Mg substituting for W in free-standing monolayer 2H-WSe2; rev-vdW-DF2 (remark: not checked against measurements); formation enthalpy of the neutral defect with respect to hcp Mg and bcc W 2.44 eV
amorphous TiO2 surface with an OH density of 4.1 nm⁻², reaction [C5H5N]H* + Hf(NMe2)4 → [C5H5N]Hf(NMe2)3* + HNMe2 (Hf(NMe2)4 = tetrakis(dimethylamido)hafnium) at a full inhibitor layer of pyridine (bound by pyridine + H* → C5H6N*; 1.4 per nm²), surface cell area 1.46 nm²; r2SCAN+rVV10 (remark: one patch of a glass that a learned potential made; the reference layer relaxed to a lower form); shorter reacting H-N distance at the transition state 1.03 angstrom; larger reactive H-N separation at the transition state 1.99 angstrom; shorter reacting Hf-N distance at the transition state 2.36 angstrom; larger reactive Hf-N separation at the transition state 3.22 angstrom
amorphous In-Ga-Zn oxide (In:Ga:Zn = 1:3:2), Ga atom (neighbours O at 1.83, 1.83 and 1.88 Å; H at 1.56 Å; nearest metal Zn at 2.88 Å; 1.56 Å from the defect) at an O vacancy holding one H (charge 0; as H on metal; the missing O was bonded to 2 Ga and 1 Zn; nearest metals Ga at 1.7 Å, Zn at 1.9 Å, Ga at 1.9 Å, Ga at 2.9 Å and Zn at 3.5 Å); LAK on r2SCAN geometries (remark: not checked against measurements; a learned potential made the glass; the isotropic part lacks core polarization; this form is never the stable one in HSE06); a_iso for ⁶⁹Ga 493 MHz; ⁶⁹Ga principal hyperfine coupling (smallest in magnitude) 474 MHz; ⁶⁹Ga hyperfine principal value (intermediate in magnitude) 475 MHz; ⁶⁹Ga hyperfine tensor eigenvalue of greatest magnitude 531 MHz
LuNi4As2 in P42/mnm, r2SCAN structure; LAK + Boltzmann transport with a constant mean free path (remark: not checked against measurements); transverse orbital magnetoresistance Δρ/ρ at Bλ = 100 T nm (averaged over three axes) 3.1 %; transverse orbital magnetoresistance Δρ/ρ at Bλ = 1000 T nm (averaged over three axes) 57 %; longitudinal orbital magnetoresistance Δρ/ρ at Bℓ = 100 T nm, averaged over three axes 1.5 %; longitudinal orbital magnetoresistance Δρ/ρ at Bℓ = 1000 T nm, averaged over three axes 21 %
Si(110) slab with the remaining surface sites capped by H atoms, reaction GeH3SiH3(g) → GeH3* + SiH3* (dissociative adsorption) at two bonded surface atoms (bare Si and bare Si), cell area 1.25 nm²; rev-vdW-DF2//r2SCAN+rVV10 (remark: r2SCAN+rVV10 missed its lab check on barriers; a lower path may exist); barrier height ΔE‡ referenced to the adsorbed reactant state 0.65 eV; ΔE_TS (vs. separated reactants) 0.10 eV; reverse barrier 2.48 eV; overall barrier height, max(E_j − E_i) over all states i and later states j 0.65 eV
reaction between adsorbed Al(CH3CH(CH2)CH3)2 and adsorbed TaBr5 yielding Al(CH3CH(CH2)CH3)2Br and TaBr4 adsorbates on aluminum-terminated Al3Ta(110); harmonic transition-state theory on r2SCAN+rVV10//rev-vdW-DF2 (remark: the same calculation in rev-vdW-DF2 missed its lab check on barriers; a lower minimum lies just before the saddle); log₁₀(k_1/s⁻¹), forward step, per site with θ = 1 for each adsorbed reactant, T = 200 °C 11.2; log₁₀(k_1/s⁻¹), forward step, per site with θ = 1 for each adsorbed reactant, T = 300 °C 11.3; log₁₀(k_1/s⁻¹), forward step, per site with θ = 1 for each adsorbed reactant, T = 400 °C 11.4
hydrogenated amorphous silicon carbide (SiC:H) with 42% H (modelled as Si40C44H60), one CO2 molecule, at one cell's bottleneck, centred 1.48 Å from the nearest atom of the undisturbed glass, closest contact C to H 2.00 Å; r2SCAN+rVV10 (remark: not checked against measurements; the glass is a bond-switching model; for the intact gas, which may also react with the glass); bottleneck energy of the easiest permeation path through the glass, relative to the permeant in vacuum 0.82 eV; overall diffusion barrier along the optimal minimum-energy path (MEP) through the glass, referenced to the lowest-energy site 1.21 eV; ΔZPE (permeation barrier) 0.04 eV
monoclinic hafnium oxide in P21/c, #14, substitutional Mn impurity at the Hf site (Mn_Hf), spin magnetic moments of 5 and 4 μB in charge states +2 and +1, respectively; DFT-HSE06 (remark: the spin is unsure; such energies were too low in their lab check); vertical PL energy, conduction band electron captured by the defect at q = +2 4.43 eV
gas-phase dissociative ionization e⁻ + Ta(CH2Ph)Cl4 → TaCl4 + CH2Ph⁺ + 2 e⁻; ωB97M-V//ωB97X-D3(BJ) (remark: not checked against measurements); thermochemical threshold E_th(0 K) 9.15 eV
Me-amd* + SiH* formation from SiHN(C(CH3)(NCH3))(CH3)* on (111)-oriented, Si-terminated CoSi2, Me-amd: N,N'-dimethylacetamidinate; harmonic transition-state theory on rev-vdW-DF2 (remark: this method missed its lab check on barriers); log10 of the forward rate constant in s⁻¹ at 200 °C 1.6; log10 of the forward rate constant in s⁻¹ at 300 °C 3.6; log10 of the forward rate constant in s⁻¹ at 400 °C 5.0; lg(k_rev/s⁻¹) at 300 °C, site-normalised, unit coverages 3.6
IGZO (InGaZnO4) in P2/m, #10, interstitial N (N_i), Ga and Zn ordered in rows, charge +1, spin 1, about Cs symmetry, nucleus: N with 1 O at 1.24 Å and 2 In at 2.26 Å, part of the defect and with the most spin; DD-PBE0 on HSE06 geometries (remark: this charge is never the stable one); isotropic hyperfine parameter A_iso of ¹⁴N 20.6 MHz; nitrogen-14 anisotropic hyperfine parameter (A∥ − a)/2 -17.3 MHz; ¹⁴N nuclear quadrupole coupling constant 1.55 MHz; spin-up minus spin-down electron count in the atom's Voronoi cell 1.195 electrons
ordered Hf0.5Zr0.5O2 in Pc, #7, vacancy–N defect pair (V_O–N_O), polar orthorhombic phase, Hf and Zr in alternate (001) planes, charge 0, spin 1/2, on the O site with 1 Hf and 2 Zr at a mean 2.11 Å and the O site with 2 Hf and 2 Zr at a mean 2.19 Å, about C1 symmetry, nucleus: N with 2 Zr at 2.07 to 2.23 Å and 2 Hf at 2.13 to 2.15 Å, part of the defect, 4.47 Å from the atom with the most spin; PBEsol on HSE06 geometries; isotropic hyperfine parameter A_iso of ¹⁴N 2.42 MHz; nitrogen-14 anisotropic hyperfine parameter (A∥ − a)/2 1.65 MHz; spin-up minus spin-down electron count in the atom's Voronoi cell 0.058 electrons
one Ru atom on free-standing graphene with a divacancy whose 4 rim atoms are replaced by N; r2SCAN+rVV10 (remark: not checked against measurements; leaving the opening costs more); barrier to cross the sheet from its landing position 0.02 eV
bare Cu(111), reaction HfCp(NMe2)3 → C11H22HfN3* + H* (by C-H scission; HfCp(NMe2)3 = (cyclopentadienyl)tris(dimethylamido)hafnium) at a full inhibitor layer of 1-hexyne (bound by BuCCH → C6H9* + ½ H2; 6.1 per nm²), less one molecule per cell,, 1.48 nm² cell, gas at 10 Pa; transition-state theory on optB88-vdW//r2SCAN+rVV10 (remark: not checked against measurements; a surface atom is drawn up, over an unknown barrier; from a constrained structure, not a true saddle; with estimated vibrations); Arrhenius activation energy of the surface reaction starting from the adsorbed state at 250 °C 3.07 eV; log10[k(250 °C)/s⁻¹] for the adsorbed precursor state reacting -16.9; log10 of the reaction probability at 250 °C -28.0
a C dangling bond (backed by three C) near the interface of SiO2 on diamond(111), 0.8 Å into the diamond from interface 2, total charge 0, reaction: C• + H2 → C-H + H; HISS (remark: one path at one site in one model; not checked against measurements); E_TS − E_IS 0.18 eV; reverse barrier 0.41 eV; reaction energy, ΔE -0.23 eV
a-InZnO (In:Zn = 1:3), Zn atom (neighbours O at 1.95, 1.98 and 1.99 Å; H at 1.64 Å; nearest metal Zn at 2.77 Å; 1.64 Å from the defect) at an O vacancy holding two H (charge 0; as two H on metals; the missing O was bonded to 1 In and 3 Zn; nearest metals Zn at 1.9 Å, Zn at 2.1 Å, Zn at 2.2 Å, In at 2.3 Å and Zn at 3.0 Å); LAK on r2SCAN geometries (remark: such values missed their lab check; a learned potential made the glass); ⁶⁷Zn NQCC (C_Q) -14.4 MHz; electric field gradient asymmetry parameter 0.24